DFT results

triclinic SnGe₅Si₁₀ (P1) | DFT (PBE) | volume: 22.3 Å³ per atom